DFT results

We ran PBE0-D3(BJ)//ωB97X-D3(BJ) on gas-phase dissociative electron capture by Fe(allyl) producing allyl⁻ and a free Fe atom (remark: not checked against measurements; a ground state's spin is unsure) and found that its thermochemical threshold energy at 0 K is 1.04 eV.
We ran ωB97M-V//ωB97X-D3(BJ) on the gas-phase dissociative electron attachment e⁻ + SnMeCl3 → SnCl3 + CH3⁻ (remark: not checked against measurements) and found that its thermochemical threshold energy at 0 K is 2.86 eV.
We ran CCSD(T)//ωB97X-D3(BJ) on the gas-phase dissociative electron attachment e⁻ + FeOF2 → FeOF + F⁻ (remark: not checked against measurements; some of this molecule's thresholds have a large triples correction; a ground state's spin is unsure) and found that its thermochemical threshold energy at 0 K is 0.21 eV.
We ran PBE0-D3(BJ)//ωB97X-D3(BJ) on the electron-induced heterolytic cleavage IrOCl4 → IrCl4⁺ + O⁻ in the gas phase (remark: not checked against measurements) and found that its thermochemical threshold energy at 0 K is 10.89 eV.
We ran PBE0-D3(BJ)//ωB97X-D3(BJ) on the electron-induced loss of a singly charged fluorine cation from gas-phase ScOF leaving neutral ScO and 2 free electrons (remark: not checked against measurements) and found that its thermochemical threshold energy at 0 K is 23.33 eV.
When the gas-phase dissociative electron attachment e⁻ + InMe2(dmae) → InMe2 + dmae⁻ (dmae: 2-dimethylaminoethoxo) is calculated with PBE0-D3(BJ)//ωB97X-D3(BJ) (remark: not checked against measurements), the thermochemical threshold energy at 0 K is 2.20 eV.
When the gas-phase ion-pair formation e⁻ + In(iPr)2 → In(iPr)⁺ + iPr⁻ + e⁻ is calculated with PBE0-D3(BJ)//ωB97X-D3(BJ) (remark: not checked against measurements), the thermochemical threshold energy at 0 K is 7.65 eV.
When the electron-induced loss of a singly charged chlorine cation from gas-phase ReOCl2 leaving neutral ReOCl and 2 free electrons is calculated with PBE0-D3(BJ)//ωB97X-D3(BJ) (remark: not checked against measurements), the thermochemical threshold energy at 0 K is 17.31 eV.
We ran B2GP-PLYP-D3(BJ)//ωB97X-D3(BJ) on the electron-induced heterolytic cleavage CH2ClBr → CH2Cl⁺ + Br⁻ in the gas phase (remark: not checked against measurements) and found that its thermochemical threshold energy at 0 K is 8.11 eV.
We ran B2GP-PLYP-D3(BJ)//ωB97X-D3(BJ) on the gas-phase dissociative electron attachment e⁻ + SiH2MeCl → SiH2Me⁻ + Cl (remark: not checked against measurements) and found that its thermochemical threshold energy at 0 K is 3.75 eV.
When the gas-phase reaction e + BH2(NCO) → NCO⁺ + BH2 + 2e is calculated with PBE0-D3(BJ)//ωB97X-D3(BJ) (remark: not checked against measurements), the thermochemical threshold energy at 0 K is 17.60 eV.
We ran r2SCAN-D4//ωB97X-D3(BJ) on the gas-phase dissociative ionization e⁻ + Nb(NtBu)H3 → NbH3⁺ + NtBu + 2 e⁻ (remark: not checked against measurements) and found that its thermochemical threshold energy at 0 K is 13.97 eV.
When the gas-phase dissociative ionization e⁻ + GeCl(OH) → GeCl + OH⁺ + 2 e⁻ is calculated with CCSD(T)//ωB97X-D3(BJ) (remark: not checked against measurements), the thermochemical threshold energy at 0 K is 17.41 eV.
We ran r2SCAN-D4//ωB97X-D3(BJ) on the gas-phase reaction e + SiF(OH) → OH⁺ + SiF + 2e (remark: not checked against measurements) and found that its thermochemical threshold energy at 0 K is 18.35 eV.
When S⁻ production by DEA to gas-phase CrS3 with CrS2 as the neutral fragment is calculated with ωB97M-V//ωB97X-D3(BJ) (remark: not checked against measurements; unsure, as CCSD(T) disagrees; spin-contaminated), the thermochemical threshold energy at 0 K is 0.71 eV.
We ran r2SCAN-D4//ωB97X-D3(BJ) on the gas-phase EI fragmentation of GeH2(GeH3) giving [GeH2]⁺ (a loose complex of fragments) + GeH3 + 2e⁻ (remark: not checked against measurements) and found that its thermochemical threshold energy at 0 K is 10.97 eV.